{"formula": "free-standing ZrO₂ slab (parent phase: polar orthorhombic Pca21, orientation: (010), cation layers: 6)", "case": "polar axis c, 2×1 cell, bare, doped with 1 Ti for Zr per 54 Å² cell, dopants in the outermost cation layer", "xc": "r2SCAN+rVV10", "remark": "not checked against measurements", "solution energy (taking up rutile TiO2 and giving off monoclinic ZrO2) [eV per Ti]": -0.506, "change on doping in the vacuum-level step (face near the dopants minus far face) [eV]": -0.13}